Calculated properties

a-InGaZnO (In:Ga:Zn = 4:2:3), In atom (bonded to 5 O; 2.87 Å from the defect) at an O vacancy holding two H (charge 0; as two H on metals; the missing O was bonded to 2 In and 2 Ga; nearest metals Ga at 1.7 Å, Ga at 2.2 Å, In at 2.4 Å, In at 2.4 Å and Zn at 3.6 Å) | r2SCAN (remark: such values missed their lab check, which had only other elements; a learned potential made the glass) | quadrupole coupling constant C_Q of ¹¹⁵In: -123 MHz | electric field gradient asymmetry parameter: 0.70
a-InGaZnO4 at a low density of 5.24 g/cm³, In atom (bonded to 5 O; 3.96 Å from the defect) at interstitial H (charge +1; as a hydroxyl; nearest metals Zn at 2.4 Å, Zn at 2.4 Å, In at 2.7 Å, In at 2.7 Å and In at 2.7 Å) | HSE06 on r²SCAN geometries (remark: such values missed their lab check, which had only other elements; a learned potential made the glass) | quadrupole coupling constant C_Q of ¹¹⁵In: 285 MHz
a-InGaZnO (In:Ga:Zn = 5:1:3), In atom (bonded to 5 O; 3.83 Å from the defect) at an O vacancy (charge +2; the missing O was bonded to 1 Ga and 2 Zn; nearest metals Zn at 2.4 Å, Zn at 2.5 Å, Ga at 2.7 Å, In at 2.9 Å and Ga at 3.4 Å) | LAK on r²SCAN geometries (remark: such values missed their lab check, which had only other elements; a learned potential made the glass; the sign means little, as η is near 1) | quadrupole coupling constant C_Q of ¹¹⁵In: -233 MHz
amorphous In-Ga-Zn oxide (In:Ga:Zn = 2:1:1), In atom (bonded to 5 O; 3.85 Å from the defect) at an O vacancy (charge 0; the missing O was bonded to 3 In and 1 Zn; nearest metals Zn at 1.7 Å, In at 2.1 Å, In at 2.1 Å, In at 2.6 Å and In at 3.5 Å) | LAK on r²SCAN geometries (remark: such values missed their lab check, which had only other elements; a learned potential made the glass; the sign means little, as η is near 1) | quadrupole coupling constant C_Q of ¹¹⁵In: 168 MHz
amorphous In-Ga oxide (In:Ga = 3:1), In atom (bonded to 6 O; 2.52 Å from the defect) at interstitial H (charge +1; as a hydroxyl; nearest metals Ga at 2.4 Å, In at 2.5 Å, Ga at 2.5 Å, In at 2.5 Å and In at 2.6 Å) | HSE06 on r²SCAN geometries (remark: such values missed their lab check, which had only other elements; a learned potential made the glass; the structure isn't a minimum in HSE06) | quadrupole coupling constant C_Q of ¹¹⁵In: -206 MHz
a-InGaZnO (In:Ga:Zn = 1:2:1), In atom (bonded to 6 O; 3.99 Å from the defect) at interstitial H (charge -1; as H on metal; nearest metals Zn at 1.7 Å, In at 2.0 Å, In at 2.6 Å, Zn at 3.0 Å and Ga at 3.1 Å) | LAK on r²SCAN geometries (remark: such values missed their lab check, which had only other elements; a learned potential made the glass; usually not the lowest form at this charge) | quadrupole coupling constant C_Q of ¹¹⁵In: -226 MHz
amorphous In-Ga-Zn oxide (In:Ga:Zn = 1:1:4), In atom (bonded to 6 O; 3.97 Å from the defect) at interstitial H (charge -1; as a hydroxyl; nearest metals Ga at 2.5 Å, Zn at 2.7 Å, In at 2.8 Å, Ga at 3.4 Å and Zn at 3.6 Å) | r2SCAN (remark: such values missed their lab check, which had only other elements; a learned potential made the glass; metals trap two of the electrons, and in HSE06 such forms are almost never as stable as charge +1; includes a lasting rearrangement of the glass) | quadrupole coupling constant C_Q of ¹¹⁵In: 65 MHz | electric field gradient asymmetry parameter: 0.65
amorphous indium zinc oxide with an atomic In:Zn ratio of 1:1, In atom (bonded to 5 O at 2.01 to 2.36 Å), melt-quench model no. 4, without defects | LAK on r²SCAN geometries (remark: such values missed their lab check, which had only other elements; a learned potential made the glass) | quadrupole coupling constant C_Q of ¹¹⁵In: -408 MHz
a-InGaZnO (In:Ga:Zn = 10:1:1), In atom (bonded to 5 O; to 6 O without the defect; 2.30 Å from the defect) at an O vacancy (charge 0; the missing O was bonded to 4 In; nearest metals In at 1.9 Å, In at 2.1 Å, In at 2.3 Å, In at 2.3 Å and In at 3.4 Å) | HSE06 on r²SCAN geometries (remark: such values missed their lab check, which had only other elements; a learned potential made the glass) | quadrupole coupling constant C_Q of ¹¹⁵In: 292 MHz
a-InGaZnO (In:Ga:Zn = 3:1:1), In atom (bonded to 5 O at 2.10 to 2.25 Å), melt-quench model no. 2, without defects | r²SCAN with semicore states (remark: such values missed their lab check, which had only other elements; a learned potential made the glass) | quadrupole coupling constant C_Q of ¹¹⁵In: -195 MHz
a-InGaZnO (In:Ga:Zn = 1:1:2), In atom (bonded to 5 O; 3.65 Å from the defect) at interstitial H (charge +1; as a hydroxyl; nearest metals Zn at 2.3 Å, In at 2.6 Å, In at 2.8 Å, Ga at 2.8 Å and Zn at 3.3 Å) | LAK on r²SCAN geometries (remark: such values missed their lab check, which had only other elements; a learned potential made the glass) | quadrupole coupling constant C_Q of ¹¹⁵In: -235 MHz
amorphous In2O3, In atom (bonded to 5 O; 3.48 Å from the defect) at an O vacancy holding two H (charge 0; as two H on metals; the missing O was bonded to 4 In; nearest metals In at 2.0 Å, In at 2.1 Å, In at 2.9 Å, In at 3.2 Å and In at 3.6 Å) | LAK on r²SCAN geometries (remark: such values missed their lab check, which had only other elements; a learned potential made the glass; the structure isn't a minimum in HSE06) | quadrupole coupling constant C_Q of ¹¹⁵In: -146 MHz